ZrHfCSb in P63mc / HISS+SOC / theoretical Eg 0.00 eV
Sc3RbK2Se6 in Cm / DFT (PBEsol) (remark: doubtful) / harmonic average of the effective mass of holes over crystal directions 0.435 m_0